Calculated properties

r2SCAN predicts that Si-site Al at the junction of amorphous Ti0.50(Si,Ge)0.50 with Si0.5Ge0.5 (sample no. 2, layer 5, site no. 1, local environment: 2 Ge, 2 Si) has a volume added by the dopant of 1.28 Å³, an energy left once the dopant is taken out of 0.00068 eV and a volume change left once the dopant is taken out, in size of 0.13 Å³.

r2SCAN predicts that Sb for Ge in plane 5 (site 3, with 2 Ge and 2 Si as neighbours) at a contact of amorphous Ti0.50(Si,Ge)0.50 on Si0.5Ge0.5, sample 2 has a volume added by the dopant of 8.78 Å³, an energy left once the dopant is taken out of 0.00085 eV and a volume change left once the dopant is taken out, in size of 0.16 Å³.

r2SCAN predicts that Sn in a void of the film (site 2, with 1 Ti and 6 Si as neighbours) at a contact of amorphous Ti0.50Si0.50 on Si, sample 4 has a volume added by the dopant of 25.9 Å³, an energy left once the dopant is taken out of 0.00045 eV and a volume change left once the dopant is taken out, in size of 0.034 Å³.

r2SCAN gives a substitutional arsenic impurity at the amorphous-Ti0.50Si0.50-on-Si contact (sample 11, atomic plane 2, Si site 1, first shell of 1 Ti and 4 Si) a volume added by the dopant of 4.04 Å³, an energy left once the dopant is taken out of 3e-05 eV and a volume change left once the dopant is taken out, in size of 0.062 Å³.